With r2SCAN+rVV10, we obtain for EuCl₃·6H₂O [P2/c] a magnetisation μ0M of 0.29 T.